Computed values

Crystal & Symmetry & System & expt. & Method & Remark & Result \\
\hline
ScGaN$_{2}$ & No. 166 & at 4 GPa & - & PBEsol & - & hole conductivity effective mass (directional harmonic mean) 0.644 m_0 \\
ScGaPAs & No. 160 & - & - & PBEsol & - & hole conductivity effective mass (directional harmonic mean) 0.280 m_0; arithmetic mean of the Voigt and Reuss shear moduli 8.60 GPa; VRH Young's modulus 24.71 GPa; stiffness matrix element C11 94.10 GPa; stiffness matrix element C12 46.52 GPa \\
wurtzite BP & P63mc & - & - & GFN1-xTB (tight binding) & - & hole conductivity effective mass (directional harmonic mean) 0.293 m_0 \\
NaPCO & No. 160 & - & - & r2SCAN & - & hole conductivity effective mass (directional harmonic mean) 1.238 m_0 \\
SiGe & P-6m2 & - & - & WC & doubtful: the gap is so narrow that the bands may be inverted & hole conductivity effective mass (directional harmonic mean) 0.169 m_0 \\
MgCN$_{2}$ & No. 166 & -1.2% biaxial strain in the (0001) plane & - & PBE & - & hole conductivity effective mass (directional harmonic mean) 1.237 m_0; strain energy 1.762 meV/atom; mean in-plane normal stress in the tension-positive convention -2.072 GPa \\
GeSiC$_{2}$ & No. 115 & - & - & PBE & - & hole conductivity effective mass (directional harmonic mean) 0.413 m_0 \\
Al$_{4}$Sb$_{3}$As & No. 160 & - & - & PBE & - & hole conductivity effective mass (directional harmonic mean) 0.170 m_0; arithmetic mean of the Voigt and Reuss shear moduli 31.59 GPa; VRH Young's modulus 78.90 GPa; stiffness matrix element C11 98.92 GPa; stiffness matrix element C12 31.00 GPa \\
c-BAs & - & at 7.5 GPa & - & PBE & - & hole conductivity effective mass (directional harmonic mean) 0.233 m_0 \\
YScN$_{2}$ & No. 156 & - & - & LDA & - & hole conductivity effective mass (directional harmonic mean) 0.434 m_0 \\
InB$_{3}$N$_{4}$ & No. 215 & -0.75% biaxial strain in the (001) plane & - & PBEsol & - & hole conductivity effective mass (directional harmonic mean) 2.446 m_0; arithmetic mean of the Voigt and Reuss shear moduli 152.6 GPa; VRH Young's modulus 389.0 GPa; strain energy 1.514 meV/atom; mean in-plane normal stress in the tension-positive convention -3.766 GPa \\
Ca$_{3}$NSb & No. 221 & +1.6% uniaxial strain along [001] & - & RPBE & - & hole conductivity effective mass (directional harmonic mean) 0.179 m_0; strain energy 1.978 meV/atom; tension-positive uniaxial stress 1.603 GPa \\
KSe3Br & R3m & - & - & PBEsol & doubtful & hole conductivity effective mass (directional harmonic mean) 1.917 m_0 \\
GaP & - & -1.5% biaxial strain in the (001) plane & unstrained GaP (F-43m): hole mass 0.5 m_e (mean value) & rSCAN & - & hole conductivity effective mass (directional harmonic mean) 0.228 m_0; strain energy 4.541 meV/atom; mean in-plane normal stress in the tension-positive convention -2.376 GPa \\
ZnTe & - & - & hole mass 0.6 m_e (300 K) & PBE & - & hole conductivity effective mass (directional harmonic mean) 0.193 m_0 \\
GaAs & - & -4.5% biaxial strain in the (111) plane, other dimensions held & unstrained GaAs (F-43m): hole mass 0.51 m_e (density-of-states) & PBE & - & hole conductivity effective mass (directional harmonic mean) 0.099 m_0; strain energy 54.93 meV/atom; mean in-plane normal stress in the tension-positive convention -8.989 GPa \\
3C-SiC & F-43m & +1% uniaxial strain along [110] & unstrained SiC (3C, F-43m): hole mass 0.45 m_e & PBE+D3(BJ) & - & hole conductivity effective mass (directional harmonic mean) 0.508 m_0; strain energy 1.487 meV/atom; tension-positive uniaxial stress 4.620 GPa \\
antifluorite Rb$_{2}$S & - & at 2 GPa & - & PBEsol & doubtful & hole conductivity effective mass (directional harmonic mean) 2.213 m_0 \\
CaCN$_{2}$ & No. 166 & +1.6% biaxial strain in the (0001) plane & - & GLLB-SC & - & hole conductivity effective mass (directional harmonic mean) 1.185 m_0 \\
AlAs & - & -3% uniaxial strain along [111] & - & TASK & - & hole conductivity effective mass (directional harmonic mean) 0.306 m_0 \\
Ga$_{2}$AlSb$_{3}$ & No. 119 & - & - & PW91 & - & hole conductivity effective mass (directional harmonic mean) 0.064 m_0 \\
MgGeS3 & R-3 & - & - & PBEsol & - & hole conductivity effective mass (directional harmonic mean) 0.657 m_0; arithmetic mean of the Voigt and Reuss shear moduli 33.69 GPa; VRH Young's modulus 88.25 GPa; stiffness matrix element C11 136.1 GPa; stiffness matrix element C12 64.18 GPa \\
GaAlN$_{2}$ & No. 160 & at 1.5 GPa & - & GLLB-SC & - & hole conductivity effective mass (directional harmonic mean) 0.573 m_0 \\
MgZnSe2 & P3m1 & +2% biaxial strain in the (0001) plane & - & PBEsol & - & hole conductivity effective mass (directional harmonic mean) 0.340 m_0; strain energy 5.395 meV/atom; mean in-plane normal stress in the tension-positive convention 1.814 GPa \\